Calculated properties

gas-phase dissociation nBuNH2 → NH2CH2CH2 + C2H5, parent molecule: butylamine; B2GP-PLYP-D3(BJ)//ωB97X-D3(BJ) (remark: not checked against measurements); BDE at 0 K: 3.62 eV
gas-phase dissociation InMe(SiH3) → InMe + SiH3; PBE0-D3(BJ)//ωB97X-D3(BJ) (remark: not checked against measurements); BDE at 0 K: 1.15 eV
SbO(OH) + OH dissociation channel of the isolated SbO(OH)2 molecule; PBE0-D3(BJ)//ωB97X-D3(BJ) (remark: not checked against measurements); BDE at 0 K: 1.92 eV
Ru(CO)2 + C2H4 dissociation channel of the isolated Ru(C2H4)(CO)2 molecule; CCSD(T)//ωB97X-D3(BJ) (remark: not checked against measurements); BDE at 0 K: 1.53 eV
W(OH) + F channel of gas-phase WF(OH) dissociation; CCSD(T)//ωB97X-D3(BJ) (remark: not checked against measurements; a ground state's spin is unsure); BDE at 0 K: 6.28 eV
gas-phase dissociation PCl2(SMe) → PCl2 + SMe; ωB97M-V//ωB97X-D3(BJ) (remark: not checked against measurements); BDE at 0 K: 2.68 eV
gas-phase dissociation MoCpMe(CO) → MoMe(CO) + Cp; ωB97M-V//ωB97X-D3(BJ) (remark: not checked against measurements; a ground state's spin is unsure); BDE at 0 K: 3.89 eV
gas-phase dissociation GaMe3(PMe3) → GaMe3 + PMe3; B2GP-PLYP-D3(BJ)//ωB97X-D3(BJ) (remark: not checked against measurements); BDE at 0 K: 0.84 eV
gas-phase dissociation IrCp(CO)(NMe3) → IrCp(CO) + NMe3; B2GP-PLYP-D3(BJ)//ωB97X-D3(BJ) (remark: not checked against measurements; a ground state's spin is unsure); BDE at 0 K: 2.02 eV
GaCl(AsH3) + Cl channel of gas-phase GaCl2(AsH3) dissociation; B2GP-PLYP-D3(BJ)//ωB97X-D3(BJ) (remark: not checked against measurements); BDE at 0 K: 2.26 eV
gas-phase dissociation GaMe(nPr) → GaMe + nPr; r2SCAN-D4//ωB97X-D3(BJ) (remark: not checked against measurements); BDE at 0 K: 1.23 eV
RhCl(CO)2 + CO dissociation channel of the isolated RhCl(CO)3 molecule; ωB97M-V//ωB97X-D3(BJ) (remark: not checked against measurements); BDE at 0 K: 1.29 eV
splitting of GaBr(g) into atomic gallium and atomic bromine; B2GP-PLYP-D3(BJ)//ωB97X-D3(BJ) (remark: not checked against measurements); BDE at 0 K: 4.19 eV
gas-phase dissociation GaMe2(NC4H8) → GaMe2 + NC4H8, ligand: pyrrolidino; B2GP-PLYP-D3(BJ)//ωB97X-D3(BJ) (remark: not checked against measurements); BDE at 0 K: 3.45 eV
gas-phase dissociation AlMe(nPr) → Al(nPr) + CH3; PBE0-D3(BJ)//ωB97X-D3(BJ) (remark: not checked against measurements); BDE at 0 K: 2.01 eV
InF2 + F channel of gas-phase InF3 dissociation; CCSD(T)//ωB97X-D3(BJ) (remark: not checked against measurements); BDE at 0 K: 4.43 eV
gas-phase dissociation SnMe3(SiCl3) → SnMe2(SiCl3) + CH3; ωB97M-V//ωB97X-D3(BJ) (remark: not checked against measurements); BDE at 0 K: 2.93 eV
NbOBr + Br channel of gas-phase NbOBr2 dissociation; PBE0-D3(BJ)//ωB97X-D3(BJ) (remark: not checked against measurements); BDE at 0 K: 4.13 eV
gas-phase dissociation W(CO)4(CNMe) → W(CO)3(CNMe) + CO, CNMe: methyl isocyanide; B2GP-PLYP-D3(BJ)//ωB97X-D3(BJ) (remark: not checked against measurements); BDE at 0 K: 2.00 eV
TaH + F channel of gas-phase TaHF dissociation; ωB97M-V//ωB97X-D3(BJ) (remark: not checked against measurements; includes a large, rough spin-orbit shift; a ground state's spin is unsure); BDE at 0 K: 6.26 eV
CH2I + Br channel of gas-phase CH2BrI dissociation; CCSD(T)//ωB97X-D3(BJ) (remark: not checked against measurements); BDE at 0 K: 2.70 eV
the gas-phase dissociation AlH(NCO) → AlH + NCO; PBE0-D3(BJ)//ωB97X-D3(BJ) (remark: not checked against measurements); BDE at 0 K: 3.92 eV
splitting of TiBr(g) into atomic titanium and atomic bromine; r2SCAN-D4//ωB97X-D3(BJ) (remark: not checked against measurements; includes a large, rough spin-orbit shift; a ground state's spin is unsure); BDE at 0 K: 4.53 eV
gas-phase dissociation TeMe2 → TeMe + CH3; B2GP-PLYP-D3(BJ)//ωB97X-D3(BJ) (remark: not checked against measurements); BDE at 0 K: 2.14 eV
Fe(CO)2 + F channel of gas-phase FeF(CO)2 dissociation; PBE0-D3(BJ)//ωB97X-D3(BJ) (remark: not checked against measurements; the double hybrid and the other functionals disagree; a ground state's spin is unsure); BDE at 0 K: 5.01 eV
the gas-phase dissociation ZrCl3(NEt2) → ZrCl3 + NEt2; r2SCAN-D4//ωB97X-D3(BJ) (remark: not checked against measurements); BDE at 0 K: 3.70 eV
WO + O channel of gas-phase WO2 dissociation; ωB97M-V//ωB97X-D3(BJ) (remark: not checked against measurements; spin-contaminated; a ground state's spin is unsure); BDE at 0 K: 6.56 eV
ScCl3 + C2H4 dissociation channel of the isolated ScCl3(C2H4) molecule; CCSD(T)//ωB97X-D3(BJ) (remark: not checked against measurements); BDE at 0 K: 0.88 eV
gas-phase dissociation Pd(acac) → Pd + acac, acac: acetylacetonato; B2GP-PLYP-D3(BJ)//ωB97X-D3(BJ) (remark: not checked against measurements); BDE at 0 K: 2.63 eV
gas-phase dissociation ZnCl2(PMe3) → ZnCl2 + PMe3; B2GP-PLYP-D3(BJ)//ωB97X-D3(BJ) (remark: not checked against measurements); BDE at 0 K: 1.11 eV
CH3CHFCH2 + H channel of gas-phase CH3CHFCH3 dissociation, parent molecule: 2-fluoropropane; r2SCAN-D4//ωB97X-D3(BJ) (remark: not checked against measurements); BDE at 0 K: 4.15 eV
the gas-phase dissociation Mo(NtBu)2(NH2)2 → Mo(NtBu)(NH2)2 + NtBu; B2GP-PLYP-D3(BJ)//ωB97X-D3(BJ) (remark: not checked against measurements; a ground state's spin is unsure); BDE at 0 K: 5.34 eV